Simulation summary

## trigonal GaCu$_{2}$ (P-3m1, No. 164)
r²SCAN results
DOS within ~0.2 eV of E$_{F}$: 0.212 states/eV per atom

## rhombohedral Al$_{3}$In$_{4}$N$_{7}$ (R3m, No. 160)
SOGGA11 results
atomic volume: 13.3 Å3/atom